At the r2SCAN+U+rVV10 level, the cobalt hafnium bromide CoHfBr6 (space group #163) shows a nearest-neighbour Co–Br distance of 2.61 Å and a nearest-neighbour Hf–Br distance of 2.61 Å.

According to r2SCAN, SrYAu2 intermetallic (space group #123) has a cell volume per atom of 25.3 Å3/atom.